When Al1 In1 N4 Sc2 [No. 6] is calculated with GW (G₀W₀@HSE06), the calculated smallest direct gap is 3.364 eV.